Computed values

ZrSi2(010) [Cmcm] contact to BaGeF6(10-10) [R-3m]
functional: r2SCAN+rVV10 with HSE06 band edges
remark: this method failed a lab check: a barrier's change between two metals on one substrate
n-type Schottky barrier height: 1.17 eV
p-type Schottky barrier height: 7.39 eV

a-B0.5Si0.5O0.39N0.91 on top of InGaAs2
functional: DFT-r2SCAN
remark: a learned potential made the glass; this method failed its lab check
insulator density: 2.264 g cm⁻³
insulator ε∞: 2.944

Th(110) [Fm-3m]/Ta2N(10-10) [P-31m] interface
functional: r2SCAN+rVV10
W_sep: 3.58 J/m^2
closest atomic contact across the interface: 2.52 Å
contact potential difference Φ(film) − Φ(substrate): -1.10 eV

InPO4(011) [Cmcm]/WO3(001) [P4/nmm] heterojunction
functional: r2SCAN+rVV10 with HSE06 band edges
valence band offset Ev(film) − Ev(substrate): 0.21 eV
conduction band offset Ec(film) − Ec(substrate): 3.07 eV